First-principles data

Calculations on BeLiP (P4/nmm) with ensemble Monte Carlo (on r2SCAN's valleys corrected by HSE06) yield a drop in electron drift velocity from its peak to its value at twice the peak field of 26 %, a peak electron drift velocity of 1.755 10⁷ cm/s, a field E at which electron vd reaches 90% of v_max of 85 kV/cm, an electron mobility parallel to the electric field (Monte Carlo) of 410 cm²/(V s), an electron peak-velocity field of 120 kV/cm and an average carrier energy for electrons under a 100 kV/cm applied field of 0.120 eV.

Calculations on ZnAs (Pbca) with ensemble Monte Carlo (on r2SCAN's valleys corrected by HSE06) (remark: with couplings borrowed from higher states) yield a drop in electron drift velocity from its peak to its value at twice the peak field of 15 %, a peak electron drift velocity of 0.77 10⁷ cm/s, a field E at which electron vd reaches 90% of v_max of 17 kV/cm, an electron mobility parallel to the electric field (Monte Carlo) of 600 cm²/(V s), an average carrier energy for electrons under a 20 kV/cm applied field of 0.113 eV and an average electron velocity over the first 50 nm at 20 kV/cm of 0.77 10⁷ cm/s.

Calculations on chalcopyrite zinc silicon arsenide (I-42d) with ensemble Monte Carlo (on r2SCAN's valleys corrected by HSE06) yield a drop in electron drift velocity from its peak to its value at twice the peak field of 9 %, a peak electron drift velocity of 0.77 10⁷ cm/s, a field E at which electron vd reaches 90% of v_max of 59 kV/cm, an electron mobility parallel to the electric field (Monte Carlo) of 250 cm²/(V s), an average carrier energy for electrons under a 100 kV/cm applied field of 0.241 eV and an average electron velocity over the first 50 nm at 100 kV/cm of 0.90 10⁷ cm/s.

With ensemble Monte Carlo (on r2SCAN's valleys corrected by HSE06), we obtain for AlNa3P2 (Ibam) (remark: with couplings borrowed from higher states) a drop in electron drift velocity from its peak to its value at twice the peak field of 18 %, a peak electron drift velocity of 0.95 10⁷ cm/s, a field E at which electron vd reaches 90% of v_max of 190 kV/cm, an electron mobility parallel to the electric field (Monte Carlo) of 59 cm²/(V s), an average carrier energy for electrons under a 100 kV/cm applied field of 0.056 eV and an average electron velocity over the first 50 nm at 100 kV/cm of 0.52 10⁷ cm/s.

With ensemble Monte Carlo (on r2SCAN's valleys corrected by HSE06), we obtain for ZnAg2SiS4 (Pc) a drop in electron drift velocity from its peak to its value at twice the peak field of 37 %, a peak electron drift velocity of 1.75 10⁷ cm/s, a field E at which electron vd reaches 90% of v_max of 54 kV/cm, an electron mobility parallel to the electric field (Monte Carlo) of 380 cm²/(V s), an electron peak-velocity field of 72 kV/cm and an average carrier energy for electrons under a 100 kV/cm applied field of 0.569 eV.

Calculations on chalcopyrite CuAlS2 (I-42d) with ensemble Monte Carlo (on r2SCAN's valleys corrected by HSE06) yield a drop in electron drift velocity from its peak to its value at twice the peak field of 9 %, a peak electron drift velocity of 1.18 10⁷ cm/s, a field E at which electron vd reaches 90% of v_max of 59 kV/cm, an electron mobility parallel to the electric field (Monte Carlo) of 430 cm²/(V s), an average carrier energy for electrons under a 100 kV/cm applied field of 0.141 eV and an average electron velocity over the first 50 nm at 100 kV/cm of 1.23 10⁷ cm/s.

With ensemble Monte Carlo (on r2SCAN's valleys corrected by HSE06), we obtain for ordered GaAs0.875P0.125 (F-43m) a drop in electron drift velocity from its peak to its value at twice the peak field of 27 %, a peak electron drift velocity of 1.87 10⁷ cm/s, a field E at which electron vd reaches 90% of v_max of 3.1 kV/cm, an electron mobility parallel to the electric field (Monte Carlo) of 8300 cm²/(V s), an electron peak-velocity field of 4.3 kV/cm and an average carrier energy for electrons under a 100 kV/cm applied field of 0.687 eV.

Calculations on MgCu2SiTe4 (I-42m) with ensemble Monte Carlo (on r2SCAN's valleys corrected by HSE06) yield a drop in electron drift velocity from its peak to its value at twice the peak field of 16 %, a peak electron drift velocity of 0.63 10⁷ cm/s, a field E at which electron vd reaches 90% of v_max of 22 kV/cm, an electron mobility parallel to the electric field (Monte Carlo) of 420 cm²/(V s), an average carrier energy for electrons under a 20 kV/cm applied field of 0.067 eV and an average electron velocity over the first 50 nm at 20 kV/cm of 0.50 10⁷ cm/s.

Calculations on Be2MgP2 (P-3m1) with ensemble Monte Carlo (on r2SCAN's valleys corrected by HSE06) (remark: with couplings borrowed from higher states) yield a drop in electron drift velocity from its peak to its value at twice the peak field of 23 %, a peak electron drift velocity of 1.82 10⁷ cm/s, a field E at which electron vd reaches 90% of v_max of 76 kV/cm, an electron mobility parallel to the electric field (Monte Carlo) of 420 cm²/(V s), an electron peak-velocity field of 110 kV/cm and an average carrier energy for electrons under a 100 kV/cm applied field of 0.245 eV.

With ensemble Monte Carlo (on r2SCAN's valleys corrected by HSE06), we obtain for Cd2ZnTe3 (Cc) a drop in electron drift velocity from its peak to its value at twice the peak field of 34 %, a peak electron drift velocity of 1.48 10⁷ cm/s, an average carrier energy for electrons under a 100 kV/cm applied field of 1.196 eV, an average electron velocity over the first 50 nm at 100 kV/cm of 4.19 10⁷ cm/s and an electron drift velocity at 100 kV/cm of 0.46 10⁷ cm/s.

With ensemble Monte Carlo (on r2SCAN's valleys corrected by HSE06), we obtain for InSiO3 (P-31m) a drop in electron drift velocity from its peak to its value at twice the peak field of 32 %, a peak electron drift velocity of 2.06 10⁷ cm/s, a field E at which electron vd reaches 90% of v_max of 230 kV/cm, an electron mobility parallel to the electric field (Monte Carlo) of 220 cm²/(V s), an electron peak-velocity field of 360 kV/cm and an average carrier energy for electrons under a 100 kV/cm applied field of 0.061 eV.

With ensemble Monte Carlo (on r2SCAN's valleys corrected by HSE06), we obtain for CdBeSi2P4 (I-4) a drop in electron drift velocity from its peak to its value at twice the peak field of 8 %, a peak electron drift velocity of 1.021 10⁷ cm/s, a field E at which electron vd reaches 90% of v_max of 51 kV/cm, an electron mobility parallel to the electric field (Monte Carlo) of 510 cm²/(V s), an average carrier energy for electrons under a 100 kV/cm applied field of 0.134 eV and an average electron velocity over the first 50 nm at 100 kV/cm of 1.08 10⁷ cm/s.